Computed values

Within r²SCAN+rVV10, Cd2GeTe4 (P-42m) is found to have a magnetic moment of 0.0 μB/atom.